Ag1 Al2 Cu5 (space group No. 123); HSE06 hybrid DFT (remark: doubtful: it includes the strain energy of another functional's geometry); E_form: -0.13 eV per atom
Co3 Mo1 Ru3 Ta1 (space group No. 99); rSCAN; E_form: -0.01 eV per atom
In6NP4As (space group R3); r2SCAN+D3(BJ)+SOC; E_form: -0.27 eV per atom
Cr1 Mo3 Ta1 Zr1 (space group No. 160); DFT (PBEsol); E_form: -0.03 eV per atom
Ca1 Mg1 Sb1 (space group No. 139); DFT (PBEsol); E_form: -0.77 eV per atom
N2 Sr1 Ta1 (space group No. 166); PET-MAD-S 1.6 (machine-learned potential); E_form: -1.24 eV per atom
Al1 Cu3 Ga2 (space group No. 123); r2SCAN-L; E_form: -0.02 eV per atom
Li1 N1 O1 Zr1 (space group No. 59); r2SCAN meta-GGA; E_form: -2.31 eV per atom
Ge1 O3 Ti1 (space group No. 11); r2SCAN+rVV10; E_form: -2.43 eV per atom
Sr2Cu2CdO2S2 (space group I4/mmm); r2SCAN meta-GGA; E_form: -1.50 eV per atom
WMoRh6 (space group P-6m2); r2SCAN+SOC; E_form: -0.27 eV per atom
Hf3 In1 N4 (space group No. 221); DFT (PBEsol); E_form: -1.23 eV per atom
Ag1 La2 Si1 (space group No. 47); MACE-MPA-0 (machine-learned potential) (remark: doubtful: it relaxed to a cell whose proportions differ from the given one's by over 8%); E_form: -0.43 eV per atom
C1 N2 Zr4 (space group No. 119); r2SCAN meta-GGA; E_form: -1.43 eV per atom
Al1 In1 Si2 (space group No. 123); RPA@r2SCAN; E_form: 0.38 eV per atom
GeSi4C5 (space group R3m); DFT (PBEsol); E_form: -0.13 eV per atom
Ag1 B1 Pd2 (space group No. 160); r2SCAN+SOC (remark: doubtful: it includes the strain energy of another functional's geometry); E_form: -0.14 eV per atom
Cd3 Mg2 Se2 Te3 (space group No. 160); r2SCAN meta-GGA; E_form: -0.84 eV per atom
Co2 Cr1 Ta2 V1 (space group No. 12); r2SCAN meta-GGA; E_form: -0.08 eV per atom
Cr1 In2 N3 (space group No. 12); DFT-LDA (remark: doubtful: it includes the strain energy of another functional's geometry); E_form: -0.22 eV per atom
ZnAlBSe4 (space group I-4); DFT (PBEsol); E_form: -0.51 eV per atom
Ag1 Ga2 Zr1 (space group No. 123); vdW-DF3-opt1; E_form: -0.42 eV per atom
Sc2SeTe (space group R-3m); DFT (PBEsol); E_form: -1.45 eV per atom
As1 In6 N2 P2 Sb1 (space group No. 1); PET-MAD-S 1.6 (machine-learned potential); E_form: -0.14 eV per atom
Pt3 Ru1 Sr8 (space group No. 221); DFT-LDA (remark: doubtful: it includes the strain energy of another functional's geometry); E_form: -0.35 eV per atom
CuNbGe (space group I4/mmm); r2SCAN+SOC; E_form: -0.33 eV per atom
Al3Ga2P3Se3 (space group Pmm2); DFT (PBEsol); E_form: -0.60 eV per atom
GdOBr (space group P4/nmm); r2SCAN meta-GGA; E_form: -2.30 eV per atom
Ge1 Nb1 Ti1 (space group No. 46); DFT (PBEsol); E_form: -0.56 eV per atom
F6 Mn1 Rb2 Ta1 (space group No. 225); DFT (PBEsol); E_form: -2.24 eV per atom
ZnNi2Ga (space group P4/mmm); SevenNet-l3i5 (machine-learned potential) (remark: doubtful: it relaxed to a cell whose proportions differ from the given one's by over 8%); E_form: -0.33 eV per atom
Pb4 S5 Zn1 (space group No. 166); DFT (PBEsol); E_form: -0.52 eV per atom